1. added argon atom in amorphous Ru₅₀Ta₅₀, mean across models, saddle point controlling the easiest unbounded migration path: r²SCAN (remark: a learned potential made the glass) distance from Ar to the nearest host atom 2.39 Å, coordination number of Ar 5.3